First-principles data

According to PBEsol, the Sn-Ga-Bi compound Sn6GaBi (P4/mmm) has a reflectance at 589 nm of 84.53 %, a refractive index at 589 nm of 1.958, an extinction coefficient at 589 nm of 6.471, a refractive index at 193 nm of 0.183 and an extinction coefficient at 193 nm of 2.053.

At the HSE06 level, the (010) face of yttrium copper oxide Y2Cu2O5 (C2/m) (film thickness 7.8 Å) (remark: doubtful: this k-mesh is coarse for a metal) shows an ionization potential of 4.70 eV.